When the reaction O(surface) + Cl2(g) → 2 Cl(surface) + 1/2 O2(g) on reconstructed, initially clean β-Ga₂O₃(010) slab with 2 Cl substituted for each of 0.7 O atoms per nm² (1.37 nm² cell) is calculated with rev-vdW-DF2//r2SCAN+rVV10 (remark: not checked against measurements; a rebuilt layer, which a real surface needn't reach), the mean differential reaction energy over the range from zero to this coverage is -1.87 eV.